Compound  Space group  Case  Functional  Remark  Result  experimental value
SiC  Imm2  -  LC-ωPBE  -  computed band gap 6.36 eV  SiC (α (hexagonal), P63mc): band gap 3.0 eV
ordered Cd0.5Hg0.25Zn0.25S  R3m  +1% uniaxial strain along [1-100]  vdW-DF-C09  -  energy relative to the unstrained cell 0.305 meV/atom; uniaxial stress, positive in tension 0.415 GPa  -
BeCd2SSe2  P3m1  -  r2SCAN  -  electron effective mass 0.16 electron masses  -
hafnium tungstate  P-3m1  -1.6% biaxial strain in the (0001) plane  r2SCAN+D3(BJ)  -  computed smallest direct gap 4.275 eV  -
Pb4CdHgS4Se2  P1  -  PET-OMat-S (machine-learned potential)  -  formation energy -0.44 eV per atom  -
BaSn2  P63/mmc  -  HSE06  -  density of states within about 0.4 eV of the Fermi level 0.242 states/eV per atom  -
Co2Ni3Ag  P4/mmm  +1.5% biaxial strain in the (001) plane  LDA  -  magnetic moment 0.91 μB per atom  -
Z-phase CrNTa  -  +1.5% biaxial strain in the (001) plane, other dimensions held  PBEsol  without LO-TO splitting  highest zone-center phonon 579 cm⁻¹  -
ordered Mg0.4Cd0.2Zn0.4Te  Imm2  -  PBEsol  -  static dielectric constant 10.1  -
TlAlPAs  R3m  -  MACE-MPA-0+D3(BJ) (machine-learned potential)  -  formation energy -0.08 eV per atom  -
Al4CoCuIr2  C222  -  r2SCAN  -  computed band gap 0.00 eV  -
magnesium orthosilicate  P-3m1  -2.4% uniaxial strain along [1-100]  PBEsol  -  static dielectric constant 7.8  unstrained Mg2SiO4 (Pnma): static permittivity 6 (ceramic, at 1 MHz, bulk density 2.8 g/cm3)
Ba6InGaO10  I-42m  +3% biaxial strain in the (001) plane, other dimensions held  rev-vdW-DF2  -  density of states within about 0.4 eV of the Fermi level 1.121 states/eV per atom  -
ScHfIrAg  F-43m  on the lattice of ScHfIrRh  r2SCAN  -  density of states within about 0.2 eV of the Fermi level 0.677 states/eV per atom; mean Fermi velocity 4.181 10⁵ m/s; Drude plasma energy (mean over directions) 4.540 eV; resistivity times mean free path, ρλ (mean over directions) 10.73 10⁻¹⁶ Ω m²  -
HfZrTiS6  Cm  -2.4% uniaxial strain along [010]  r2SCAN+D3(BJ)  -  volume 21.1 Å³ per atom  -
ordered Mg0.5Cd0.5O  R-3m  -  r2SCAN  -  formation energy -2.06 eV per atom  -
Ca2IN  P63/mmc  +3% biaxial strain in the (10-10) plane  PBEsol  without LO-TO splitting  highest zone-center phonon 453 cm⁻¹  -
AuNiTi2  P4mm  -2.4% biaxial strain in the (100) plane  HSE06  -  volume 14.7 Å³ per atom  -
ordered In0.25Al0.75As0.5Sb0.5  R3m  -  HSE06  without LO-TO splitting  highest zone-center phonon 365 cm⁻¹  -
CuTi4  I4/mmm  -  PBEsol  -  elastic constant C33 160.9 GPa; elastic constant C44 72.19 GPa; Drude plasma energy (mean over directions) 3.101 eV; Drude plasma energy (in the basal plane) 3.310 eV; Drude plasma energy (along c) 2.635 eV; resistivity times mean free path, ρλ (mean over directions) 13.19 10⁻¹⁶ Ω m²  -
Ga2MgO6Ti  R3  on the lattice of MgAl2TiO6  HSE06  -  lowest optical phonon at the zone centre (negative if imaginary) 185.0 cm⁻¹  -
BaCdH6Ru  Cm  -  PBEsol  doubtful  mean electronic relative permittivity 6.250; long-wavelength refractive index (mean over directions) 2.500  -
KMgTeI  P3m1  -  mBEEF  -  formation energy -1.32 eV per atom  -
GaMo  Cmcm  -  PBEsol  -  lowest optical phonon at the zone centre (negative if imaginary) 57.23 cm⁻¹  -